Simulation summary

[r²SCAN] Ti2Pd2Au2InAl (space group P-4m2): a = 4.409 Å, c lattice constant = 6.766 Å
[r²SCAN] Sr₄Pt₂Cd₆Al₇Ga (space group I-42m) (remark: doubtful: the k-mesh, or the interpolation on it, may be too coarse): a = 6.398 Å, c lattice constant = 22.36 Å
[GGA-PBEsol] AuInBi (space group P6₃mc): a = 4.490 Å, c lattice constant = 8.934 Å, D_calc = 11.09 g/cm^3, avg. NN distance r_NN = 2.841 Å, shortest interatomic contact = 2.801 Å
[r²SCAN] Cd3S2Te (space group Cm), In substituting for Cd (next to 3 S and 1 Te), 1 in 15: a = 7.478 Å, unit cell dimension b = 12.97 Å, c lattice constant = 4.357 Å, mean dopant–neighbour distance over the 4 closest atoms = 2.705 Å, change in cell volume per atom = 1.088 %
[r²SCAN] CaTi₃Bi₄ (space group Fmmm), tantalum-on-titanium substitution (site 2 of 2), 1-in-12 replacement: a = 5.935 Å, unit cell dimension b = 10.40 Å, c lattice constant = 25.29 Å, mean dopant–neighbour distance over the 10 closest atoms = 2.976 Å, change in cell volume per atom = 0.021 %
[r²SCAN] Ba₂TiPbO₆ (space group Fm-3m), nitrogen-on-oxygen substitution, 1-in-18 replacement: a = 8.298 Å, mean dopant–neighbour distance over the 2 closest atoms = 2.113 Å, change in cell volume per atom = 0.734 %
[GGA-PBEsol] SrRh2O6 (space group P-31m), Ru substituting for Rh, 1 in 6: a = 5.205 Å, c lattice constant = 5.140 Å, mean dopant–neighbour distance over the 6 closest atoms = 1.899 Å, change in cell volume per atom = -0.003 %
[r²SCAN] cubic antiperovskite Ca₃SnO, selenium-on-oxygen substitution, 1-in-7 replacement: a = 4.903 Å, mean dopant–neighbour distance over the 6 closest atoms = 2.679 Å, change in cell volume per atom = 5.407 %
[r²SCAN+D3(BJ)] BeSe (space group P4/nmm), I substituting for Se, 1 in 16: a = 3.652 Å, c lattice constant = 5.587 Å, mean dopant–neighbour distance over the 4 closest atoms = 2.621 Å, change in cell volume per atom = 1.099 %
[HSE] Mg₂Cd₃Zn₃O₈ (space group Pm): a = 5.451 Å, unit cell dimension b = 3.362 Å, c lattice constant = 11.74 Å
[r²SCAN] RuIr3 (space group Pm-3m), Fe substituting for Ir, 1 in 24: a = 3.823 Å, mean dopant–neighbour distance over the 12 closest atoms = 2.700 Å, change in cell volume per atom = -0.314 %
[r²SCAN] Na₂AgCl₃ (space group C2/m), zinc-on-silver substitution, 1-in-5 replacement: a = 6.822 Å, unit cell dimension b = 11.82 Å, c lattice constant = 3.959 Å, mean dopant–neighbour distance over the 6 closest atoms = 2.812 Å, change in cell volume per atom = 0.393 %
[r²SCAN] Co₅IrPd₆ (space group P3m1), dopant pair: middle: a = 5.357 Å, c lattice constant = 12.95 Å, minimum distance between the two iridium atoms = 3.627 Å
[r²SCAN] La₁₀In₃Sb₃ (space group P-62m): a = 9.547 Å, c lattice constant = 6.912 Å
[r²SCAN] PdTe2 (space group P-3m1), Sb substituting for Pd, 1 in 9: a = 4.098 Å, c lattice constant = 5.316 Å, mean dopant–neighbour distance over the 6 closest atoms = 2.945 Å, change in cell volume per atom = 3.252 %
[GGA-PBEsol] GdNbO₄ (gadolinium niobate) (space group I4₁/amd): a = 7.309 Å, c lattice constant = 6.647 Å, D_calc = 5.876 g/cm^3, avg. NN distance r_NN = 1.920 Å, mean nearest-neighbour (NN) distance of gadolinium for a coordination number of 8 = 2.421 Å
[r²SCAN] WPt₉In₂ (space group P4/mmm): a = 3.987 Å, c lattice constant = 12.00 Å
[r²SCAN] YCo4Sn6 (space group I-42m): a = 6.667 Å, c lattice constant = 9.315 Å, D_calc = 8.317 g/cm^3, avg. NN distance r_NN = 2.565 Å, mean nearest-neighbour (NN) distance of cobalt for a coordination number of 8 = 2.616 Å
[r²SCAN] VPd₃Au₁₂ (space group P4/mmm), zinc-on-palladium substitution (site 2 of 2), 1-in-6 replacement: a = 4.053 Å, c lattice constant = 16.41 Å, mean dopant–neighbour distance over the 12 closest atoms = 2.870 Å, change in cell volume per atom = -0.052 %
[r²SCAN] In₃Al₅P₈ (space group R3m): a = 3.983 Å, c lattice constant = 78.25 Å
[r²SCAN] Tl₂CrFeF₆ (space group I4/mmm), zinc-on-thallium substitution, 1-in-6 replacement: a = 5.870 Å, c lattice constant = 8.417 Å, mean dopant–neighbour distance over the 12 closest atoms = 3.010 Å, change in cell volume per atom = -3.609 %
[GGA-PBEsol] Nb3WMo2Co7 (space group R3m), V substituting for Mo (8-fold site), 1 in 8: a = 4.742 Å, c lattice constant = 25.40 Å, mean dopant–neighbour distance over the 8 closest atoms = 2.570 Å, change in cell volume per atom = -0.348 %
[HSE] MnTiVSe₄ (space group P1), hafnium-on-titanium substitution, 1-in-4 replacement: a = 7.171 Å, unit cell dimension b = 7.350 Å, c lattice constant = 7.359 Å, mean dopant–neighbour distance over the 6 closest atoms = 2.666 Å, change in cell volume per atom = 1.782 %
[r²SCAN] YbMgSi (space group Pnma), Cd substituting for Mg, 1 in 8 (remark: doubtful): a = 7.237 Å, unit cell dimension b = 4.332 Å, c lattice constant = 8.316 Å
[r²SCAN] K4Cu2SbBi (space group Amm2), Si substituting for Sb, 1 in 4: a = 6.332 Å, unit cell dimension b = 10.56 Å, c lattice constant = 7.893 Å, mean dopant–neighbour distance over the 2 closest atoms = 2.260 Å, change in cell volume per atom = -0.922 %
[r²SCAN] BaFe2Al9 (space group P6/mmm), Pt substituting for Fe, 1 in 4: a = 7.994 Å, c lattice constant = 3.979 Å, mean dopant–neighbour distance over the 9 closest atoms = 2.564 Å, change in cell volume per atom = 2.115 %
[r²SCAN] HfSiO4 (space group I41/amd), Sn substituting for Si, 1 in 8: a = 6.606 Å, c lattice constant = 6.079 Å, mean dopant–neighbour distance over the 4 closest atoms = 1.898 Å, change in cell volume per atom = 2.538 %
[r²SCAN] CaAs₂ (space group P2₁/m): a = 4.428 Å, unit cell dimension b = 3.755 Å, c lattice constant = 8.428 Å, D_calc = 4.552 g/cm^3, avg. NN distance r_NN = 2.689 Å, mean nearest-neighbour (NN) distance of arsenic for a coordination number of 2 = 2.513 Å
[r²SCAN] Sc₅GaN₆ (space group Pmmm): a = 3.151 Å, unit cell dimension b = 4.485 Å, c lattice constant = 9.407 Å
[r²SCAN] VHf₃NbC₅ (space group Imm2): a = 3.201 Å, unit cell dimension b = 4.526 Å, c lattice constant = 15.94 Å, D_calc = 10.63 g/cm^3, avg. NN distance r_NN = 2.237 Å, shortest interatomic contact = 2.190 Å
[r²SCAN] La₃Te₂S (space group P-3m1): a = 4.401 Å, c lattice constant = 11.14 Å, D_calc = 6.254 g/cm^3, avg. NN distance r_NN = 3.101 Å, shortest interatomic contact = 2.971 Å
[r²SCAN] MnFePt₂Ni₄ (space group Pmm2): a = 3.652 Å, unit cell dimension b = 3.712 Å, c lattice constant = 7.309 Å